First-principles data

[r2SCAN] GeSSe (P2/m, no. 10) (remark: doubtful: the gap is so narrow that the bands may be crossed or inverted): calculated direct gap Eg,dir = 0.333 eV
[PBE] scandium indium aluminum nitride Sc2InAl3N6 (P31m, no. 157), (10-10)-oriented surface, film 9.8 angstroms in thickness: calculated direct gap Eg,dir = 2.137 eV
[PBEsol] magnesium cadmium zinc telluride Mg2CdZnTe4 (P3m1, no. 156), antimony at the cadmium position (Sb_Cd), 1/4 substitution: ΔE_sub = 2.24 eV
[AM05] tantalum tungsten silicide TaWSi4 (P-1, no. 2): N(E) within ~0.4 eV of EF = 0.241 states/eV per atom
[PBE] scandium aluminum nitride ScAlN2 (P4/mmm, no. 123), (110)-oriented surface, film 6.4 angstroms in thickness (remark: doubtful: it includes the strain energy of another functional's geometry): specific surface energy = 0.96 J m-2
[r2SCAN] rutile TiO2 (P42/mnm), neutral H interstitial, 24-atom cell (remark: doubtful): net spin magnetization integrated over the cell = 0.387 μB, largest on-site spin moment = 0.067 μB
[HSE06] In3AsSb2 (100) (I-4m2, no. 119), film 9.1 angstroms in thickness: E_vac − E_VBM = 4.97 eV
[PBE] η-AuSn4 (Ccce), (001) surface, 13.1 Å film: work function φ = 4.22 eV
[LDA] rock-salt titanium monocarbide (001), film 10.8 angstroms in thickness: N(E) within ~0.2 eV of EF = 0.159 states/eV per atom
[PBEsol] Al3GaP3As (Cm, no. 8), magnesium at the gallium position (Mg_Ga), biaxially strained by -1% in the ordered crystal's own (001) plane, 1 out of 4: lattice parameter a = 12.80 angstrom, length of lattice vector b = 3.861 angstrom, cell length c = 6.841 angstrom, mean dopant–neighbour distance over the 4 closest atoms = 2.491 angstrom, volumetric strain based on volume per atom = 0.742 %
[rev-vdW-DF2] orthorhombic platinum silicide: N(E) within ~0.4 eV of EF = 0.254 states/eV per atom
[LDA] CdI2-type platinum diselenide, chlorine at the selenium position (Cl_Se), (0001)-oriented, in-plane biaxial strain of -2%, 1 of 18 sites doped: N(E) within ~0.4 eV of EF = 0.306 states/eV per atom
[PBEsol] barium nickel germanide Ba2Ni5Ge4 (C2/m, no. 12), (100)-oriented surface, film 5.4 angstroms in thickness: specific surface energy = 1.11 J m-2
[PBEsol] SnSi2CGe2 (Imm2, no. 44): average volume per atom = 19.1 A^3/atom
[rev-vdW-DF2] GeSb2Se2Te2 (R3m, no. 160): average volume per atom = 28.3 A^3/atom
[PET-OMat-S (machine-learned potential)] NiPdGeSi (Pmn2_1, no. 31): bulk modulus = 136 GPa